According to PBEsol ΔSCF on r²SCAN+rVV10 geometries, a C atom (bonded to 2 O and C) of intact adsorbed acetic acid on fluorinated anatase TiO2(101), with 5.2 terminal F and 5.2 bridging F per nm² (coverage 0.86 per nm²) (remark: not checked against measurements; less sure, as electrons probably drifted into a level that the hole pulls down) has a C 1s XPS chemical shift referenced to the C atom bonded to C and 2 O in the free AcOH molecule of 0.51 eV.

According to HSE06 ΔSCF on r²SCAN+rVV10 geometries, a C atom (in C5H7O2, which has no bond to the surface; bonded to H and 2 C) of reacted acetylacetone (enol) (split into C5H7O2 (with no bond to the surface) and H (on O)) on hydroxyl-covered MgO(111) bearing 13.1 bridge-bonded OH per nm² (adsorbed at an areal density of 1.09/nm²) (remark: not checked against measurements; other products may be lower) has a C 1s core-level shift (CLS) referenced to the C with H and 2 C as bonded neighbors in an isolated Hacac molecule of -2.75 eV.

According to PBEsol ΔSCF on r²SCAN+rVV10 geometries, a C atom (in C9H17N2Zr; bonded to 3 H and N; C-N 1.47 Å; one of 2 alike) of the adsorbed product of the step O-H* + ZrCp(NMe2)3 → O-Zr(C5H5)(NMe2)2* + HNMe2 on hydroxylated monoclinic ZrO2(001) surface (7.5 bridging OH/nm²) (adsorbed at an areal density of 0.93/nm²) (remark: not checked against measurements; the product may have lower forms) has a shift in C 1s binding energy from that of C bonded to 3 H and N in tris(dimethylamido)cyclopentadienylzirconium vapour of -0.46 eV.

At the r²SCAN ΔSCF on r²SCAN+rVV10 geometries level, a C atom (in C8H25HfN4; bonded to 3 H and N; one of 8 alike) of reacted Hf(NMe2)4 (turned into C8H25HfN4 (with H from the slab, on N and O)) on aminated monoclinic HfO2(001), with 3.8 bridging NH2 and 3.8 bridging OH per nm² (coverage 0.95 per nm²) (remark: not checked against measurements; the surface is metastable, as it has a lower form; other products may be lower) shows a core-level C 1s binding-energy shift relative to C bonded to 3 H and N in gaseous Hf(NMe2)4, a mean over 8 such atoms of -1.32 eV, an initial state contribution to the C 1s XPS shift relative to C bonded to 3 H and N in Hf(NMe2)4 vapour, mean of 8 such atoms of -0.11 eV and a final-state effect on the carbon 1s binding-energy shift relative to carbon bonded to 3 H and N in gas-phase Hf(NMe2)4, averaged over 8 such sites of -1.21 eV.

At the LAK ΔSCF on r²SCAN geometries level, a C atom (bonded to 1 Si at 1.99 Å and 5 Ti at 2.01 to 2.10 Å; bonded to the added Si; 2.0 Å into the electrode from the electrode's outer plane) at Si on Ti's site (in the electrode's outer plane) in a stack of metal-insulator-metal stack (monoclinic HfO2(001), Ti3AlC(001) electrodes) (remark: atoms' shifts narrowly missed their lab check; one small model of the interface; atoms move off their sites; the stack's own moments are left out) shows a XPS binding-energy shift of C 1s from the same atom's defect-free value of 0.37 eV.

According to PBEsol ΔSCF on r²SCAN+rVV10 geometries, a C atom (bonded to 3 H and O; one of 3 alike) of intact adsorbed SiMe(OMe)3 on bare Cu(111) (coverage 1.14 per nm²) (remark: not checked against measurements) has a core-level C 1s binding-energy shift (relative to C bonded to 3 H and O in gaseous SiMe(OMe)3, after adding the adsorbate-free surface's work function) of -0.72 eV.

According to HSE06 ΔSCF on r²SCAN+rVV10 geometries, a C atom (in C6H8N, which has no bond to the surface; bonded to 2 C and N) of reacted aniline (turned into C6H8N (with H from the slab, with no bond to the surface)) on GaN(0001) with 75% OH and 25% H2O on the top-layer Ga sites (adsorbed at an areal density of 0.95/nm²) (remark: not checked against measurements; the slab has an unscreened polarization field; the surface is metastable, as it has a lower form; other products may be lower) has a ΔEB(C 1s) relative to C bound to N and 2 C in aniline(g) of -0.02 eV.

According to r²SCAN ΔSCF on r²SCAN+rVV10 geometries, a C atom (in C7H11HfN; bonded to H, 2 C and Hf; one of 5 alike) of the adsorbed product of the step O-Hf(C5H5)(NMe2)2* + H → O-Hf(C5H5)(NMe2)* + HNMe2 (earlier: HfCp(NMe2)3 binds at O-H and loses NMe2 as HNMe2) on α-cristobalite SiO2(101) surface with 4.9 single silanol groups per nm² (adsorbed at an areal density of 0.61/nm²) (remark: not checked against measurements; the product may have lower forms) has a ΔEB(C 1s) vs. C bonded to H, 2 C and Hf in HfCp(NMe2)3(g) of -0.29 eV.

At the PBEsol ΔSCF on r²SCAN+rVV10 geometries level, a C atom (in C6H18N3Si; bonded to 3 H and N; one of 6 alike) of reacted SiH(NMe2)3 (split into C6H18N3Si (on Co and Si) and H (on Co)) on bare CoSi2(111), ending in a Si-Co-Si trilayer (coverage 0.91 per nm²) (remark: not checked against measurements; other products may be lower) shows a work-function-corrected C 1s BE shift (adsorbate-free surface Φ added) relative to C coordinated to 3 H and one N in tris(dimethylamino)silane (TDMAS) vapor of -0.02 eV.

At the r²SCAN ΔSCF on r²SCAN+rVV10 geometries level, a C atom (bonded to 2 H, C and S) of intact adsorbed BuSH on clean NiSi(010) surface (indexed in Pnma with b as the shortest axis) (adsorbed at an areal density of 0.89/nm²) (remark: not checked against measurements; the thin slab distorts; the surface is metastable, as it has a lower form; at best metastable, as a reacted form is lower) shows a core-level C 1s binding-energy shift (relative to C bonded to 2 H, C and S in gaseous BuSH, after adding the adsorbate-free surface's work function) of -1.16 eV, an initial-state part of the C 1s shift (relative to C bonded to 2 H, C and S in gaseous BuSH, after adding the adsorbate-free surface's work function) of 1.11 eV and a final-state (screening) part of the C 1s shift (relative to C bonded to 2 H, C and S in gaseous BuSH, after adding the adsorbate-free surface's work function) of -2.27 eV.

According to r²SCAN ΔSCF on r²SCAN+rVV10 geometries, a C atom (bonded to 2 H, N and C) of intact adsorbed (3-aminopropyl)triethoxysilane on O(2×2)/Ru(0001) surface with hcp-site O at 1/4 ML coverage (adsorbed at an areal density of 0.57/nm²) (remark: not checked against measurements) has a core-level C 1s binding-energy shift (relative to C bonded to 2 H, N and C in gaseous APTES, after adding the adsorbate-free surface's work function) of 0.17 eV, an initial-state part of the C 1s shift (relative to C bonded to 2 H, N and C in gaseous APTES, after adding the adsorbate-free surface's work function) of 2.06 eV and a final-state (screening) part of the C 1s shift (relative to C bonded to 2 H, N and C in gaseous APTES, after adding the adsorbate-free surface's work function) of -1.89 eV.

According to r²SCAN ΔSCF on r²SCAN+rVV10 geometries, a C atom (in C2H6N; bonded to 3 H and N; one of 2 alike) of the adsorbed product of the step Ti(NMe2)4 → Ti(NMe2)3* + NMe2* on bare Mo(110) slab (adsorbed at an areal density of 0.89/nm²) (remark: not checked against measurements; the product may have lower forms) has a core-level C 1s binding-energy shift (relative to C bonded to 3 H and N in gaseous Ti(NMe2)4, a mean over 8 such atoms, after adding the adsorbate-free surface's work function) of -0.71 eV, an initial-state part of the C 1s shift (relative to C bonded to 3 H and N in gaseous Ti(NMe2)4, a mean over 8 such atoms, after adding the adsorbate-free surface's work function) of 1.62 eV and a final-state (screening) part of the C 1s shift (relative to C bonded to 3 H and N in gaseous Ti(NMe2)4, a mean over 8 such atoms, after adding the adsorbate-free surface's work function) of -2.33 eV.

According to HSE06 ΔSCF on r²SCAN+rVV10 geometries, a C atom (bonded to 3 H and N; one of 8 alike) of intact adsorbed Zr(NMe2)4 on bare GaAs(110) (coverage 0.74 per nm²) (remark: not checked against measurements) has a C 1s BE shift relative to the average over 8 C atoms with 3 H and one N neighbor in free Zr(NMe2)4 molecules of 0.14 eV.

At the PBEsol ΔSCF on r²SCAN+rVV10 geometries level, a C atom (bonded to N and 3 C; one of 2 alike) of intact adsorbed W(NtBu)2(NMe2)2 on bare Ir(111) slab (adsorbed at an areal density of 0.63/nm²) (remark: not checked against measurements; a charge-transfer final state, so the main line may lie higher) shows a core-level C 1s binding-energy shift (relative to C bonded to N and 3 C in gaseous W(NtBu)2(NMe2)2, after adding the adsorbate-free surface's work function) of 0.76 eV.

At the r²SCAN ΔSCF on r²SCAN+rVV10 geometries level, a C atom (in C2H6Al; bonded to 3 H and Al; C-Al 2.02 Å) of the adsorbed product of the step AlHMe2 → AlMe2* + H* on bare Co(0001) slab (adsorbed at an areal density of 1.19/nm²) (remark: not checked against measurements; the product may have lower forms) shows a core-level C 1s binding-energy shift (relative to C bonded to 3 H and Al in gaseous AlHMe2, after adding the adsorbate-free surface's work function) of -1.60 eV, an initial-state part of the C 1s shift (relative to C bonded to 3 H and Al in gaseous AlHMe2, after adding the adsorbate-free surface's work function) of 1.29 eV and a final-state (screening) part of the C 1s shift (relative to C bonded to 3 H and Al in gaseous AlHMe2, after adding the adsorbate-free surface's work function) of -2.89 eV.

At the r²SCAN ΔSCF on r²SCAN+rVV10 geometries level, a C atom (in C2H6Al; bonded to 3 H and Al; one of 2 alike) of the adsorbed product of the step AlMe3 → AlMe2* + Me* on W(110), with half a layer of O in threefold hollows (2×1) (coverage 0.88 per nm²) (remark: not checked against measurements; the product may have lower forms) shows a C 1s CLS (reference: C bonded to 3 H and Al in TMAl gas, WF of the adsorbate-free surface added) of -1.17 eV, an initial-state part of the C 1s shift (relative to C bonded to 3 H and Al in gaseous AlMe3, after adding the adsorbate-free surface's work function) of 0.33 eV and a final-state (screening) part of the C 1s shift (relative to C bonded to 3 H and Al in gaseous AlMe3, after adding the adsorbate-free surface's work function) of -1.50 eV.

At the HSE06 ΔSCF level, an added C atom (bonded to 3 C at 1.48 to 1.56 Å; 1.0 Å into the 4H-SiC from the interface) at interstitial C (charge -1; spin moment 1 μB; 0.9 Å into the 4H-SiC from the interface) in a stack of SiO2/4H-SiC(1-100) (remark: atoms' shifts narrowly missed their lab check; one small model of the interface; the mean of any spin-split line; includes a wider rearrangement of the stack; atoms move off their sites; includes a move of the unpaired electrons, which photoemission may not show) shows a C 1s core-level shift (CLS) referenced to the average binding energy inside the 4H-SiC with the defect absent of 0.66 eV.

At the PBEsol ΔSCF on r²SCAN+rVV10 geometries level, a C atom (in C9H21O3Ti; bonded to H, O and 2 C; one of 3 alike) of the adsorbed product of the step Si-H* + Ti(OiPr)4 → Si-Ti(OiPr)3* + iPrOH on H-terminated Si0.5Ge0.5(100)-(2×1) (one H per dimer atom) (adsorbed at an areal density of 0.82/nm²) (remark: not checked against measurements; one random arrangement of the alloy; the product may have lower forms) shows a core-level C 1s binding-energy shift (relative to C bonded to H, O and 2 C in gaseous Ti(OiPr)4) of -0.42 eV.

At the RPBE ΔSCF on r²SCAN+rVV10 geometries level, a C atom (in C2H6Al; bonded to 3 H and Al; one of 2 alike) of the adsorbed product of the step AlHMe2 → AlMe2* + H* on bare Al(111) slab (adsorbed at an areal density of 0.91/nm²) (remark: not checked against measurements; the product may have lower forms) shows a core-level C 1s binding-energy shift (relative to C bonded to 3 H and Al in gaseous AlHMe2, after adding the adsorbate-free surface's work function) of -2.30 eV.

At the r²SCAN ΔSCF on r²SCAN+rVV10 geometries level, a C atom (in C2H5; bonded to 3 H and C; one of 2 alike) of reacted GaEt3 (split into C2H5Ga (on N) and 2 × C2H5 (on Si)) on bare (0001)-oriented β-Si3N4 surface (adsorbed at an areal density of 0.67/nm²) (remark: not checked against measurements; the surface is metastable, as it has a lower form; other products may be lower) shows a shift in carbon 1s binding energy from that of carbon bonded to 3 H and one C in gaseous triethylgallium (TEG) of -0.19 eV, an initial-state part of the C 1s shift (relative to C bonded to 3 H and C in gaseous GaEt3) of 0.92 eV and a screening part of the C 1s XPS binding-energy shift relative to C bonded to 3 H and one C in gas-phase TEGa of -1.11 eV.

According to HSE06 ΔSCF on r²SCAN geometries, the F-Ti pair (F_i–Ti_Si) in 4H-SiC (4H polytype, charge -1, on the Si site with 4 C at 1.89 to 1.90 Å, atom: C with 3 Si at 1.83 to 1.89 Å, 1 Ti at 2.06 Å and 1 F at 2.33 Å, 2.1 Å from the defect) (remark: such values missed their lab check) has a C 1s BE shift referenced to the same crystallographic site in the pristine host of -0.96 eV and a C 1s core-level shift with respect to the site-averaged pristine bulk value of -0.99 eV.

At the r²SCAN ΔSCF on r²SCAN+rVV10 geometries level, a C atom (in C5H7O2; bonded to O and 2 C; one of 2 alike) of reacted acetylacetone (enol) (split into C5H7O2 (on Ga) and H (on O)) on bare (010)-oriented β-Ga2O3 surface (adsorbed at an areal density of 0.73/nm²) (remark: not checked against measurements; the surface is metastable, as it has a lower form; other products may be lower; less sure, as electrons probably drifted into a level that the hole pulls down) shows a carbon 1s core-level binding-energy shift relative to C bonded to O and 2 C in gaseous Hacac, C-O 1.25 Å, C-C 1.43 to 1.50 Å of 0.43 eV and a final-state (screening) part of the C 1s shift (relative to C bonded to O and 2 C in gaseous Hacac, C-O 1.25 Å, C-C 1.43 to 1.50 Å) of -1.36 eV.

According to r²SCAN ΔSCF on r²SCAN+rVV10 geometries, a C atom (in C3H9Si; bonded to 3 H and Si; one of 3 alike) of reacted SiMe3(OMe) (split into C3H9Si (on N) and CH3O (on Ta)) on clean (100) facet of the cubic polymorph of TaN (distorted structure) (adsorbed at an areal density of 0.65/nm²) (remark: not checked against measurements; the thin slab distorts; the surface is metastable, as it has a lower form; the slab is probably too thin, so it may be 0.4 eV off; other products may be lower) has a core-level C 1s binding-energy shift (relative to C bonded to 3 H and Si in gaseous SiMe3(OMe), after adding the adsorbate-free surface's work function) of -1.40 eV, an initial-state part of the C 1s shift (relative to C bonded to 3 H and Si in gaseous SiMe3(OMe), after adding the adsorbate-free surface's work function) of 0.63 eV and a final-state (screening) part of the C 1s shift (relative to C bonded to 3 H and Si in gaseous SiMe3(OMe), after adding the adsorbate-free surface's work function) of -2.03 eV.

According to RPBE ΔSCF on r²SCAN+rVV10 geometries, a C atom (bonded to 2 C, and to 2 Rh of the surface) of intact adsorbed dicobalt hexacarbonyl tert-butylacetylene on bare Rh(111) slab (adsorbed at an areal density of 1.01/nm²) (remark: not checked against measurements; partly dissociated, with a bond stretched by over 18%; at best metastable, as a reacted form is lower) has a core-level C 1s binding-energy shift (relative to C bonded to 2 C and 2 Co in gaseous CCTBA, after adding the adsorbate-free surface's work function) of -1.57 eV.